At the r2SCAN+rVV10 level, a surface O atom (bonded to 3 Al; 1.3 Å below the surface's top heavy atom; one of 8 alike) of Al2O3 (amorphous, bare surface) (remark: one small patch, and a learned potential made the glass) shows a shortest bond length O-Al of 1.75 Å and a longest bond length O-Al of 1.78 Å.

At the RPBE level, PH3 on unpassivated TiN(100) (adsorbed without dissociation, 0.86/nm²) (remark: the same calculation in r2SCAN+rVV10 missed its lab check; the program warned about an electronic state) shows an adsorption energy (negative if bound) of -0.15 eV.

According to DFT-PBEsol, Cl interstitial at the 1/2⟨111⟩ edge dislocation in Mo in Im-3m (Burgers vector b = 1/2⟨111⟩, ξ = ⟨112⟩, glide on (110), linear defect density of 1 per 7.7 Å) (remark: the same calculation in r2SCAN missed its lab check in other metals) has a binding energy to the dislocation (positive if they attract) of 4.79 eV.

According to HSE06 on r2SCAN geometries, an O atom (bonded to 1 In and 3 Zn; 3.17 Å from the defect) at an O vacancy holding one H (charge +1; as H on metal; the missing O was bonded to 1 In, 1 Ga and 1 Zn; nearest metals In at 1.8 Å, Zn at 2.5 Å, Ga at 2.6 Å, In at 3.2 Å and Zn at 3.4 Å) in amorphous In-Ga-Zn oxide (In:Ga:Zn = 1:1:4) (remark: such values missed their lab check; a learned potential made the glass) has a quadrupole coupling C_Q of ¹⁷O of 0.67 MHz.

According to rev-vdW-DF2, W has a shortest W-W distance of 2.747 Å.

According to r2SCAN+rVV10, aniline adsorbed on α-cristobalite SiO2(101) with 2.4 OSiMe3 and 2.4 OH per nm² (adsorbed without dissociation, 0.61/nm²) (remark: distant slab atoms move, so it may depend on the cell's size; one of several forms of this termination) has a net Bader charge on the adsorbate of 0.04 e and a vacuum level shift on adsorption of -0.03 eV.

At the DFT-r2SCAN level, an O atom (bonded to 1 In, 1 Ga and 1 Zn; 3.92 Å from the defect) at an O vacancy holding two H (charge 0; as two H on metals; the missing O was bonded to 1 Ga and 2 Zn; nearest metals Zn at 1.5 Å, Zn at 2.7 Å, Zn at 2.8 Å, Zn at 3.5 Å and Ga at 3.5 Å) in InGaZnO4 (amorphous) (remark: such values missed their lab check; a learned potential made the glass; the structure isn't a minimum in HSE06; includes a lasting rearrangement of the glass) shows a quadrupole coupling C_Q of ¹⁷O of 5.15 MHz and a field-gradient asymmetry η of 0.78.

At the rev-vdW-DF2 level, *RhCl(PF3)2 → *Rh(PF3)2 + *Cl over Rh(111) (remark: this method puts whole depositions too far uphill) shows a reaction energy (each species adsorbed separately) of -0.06 eV.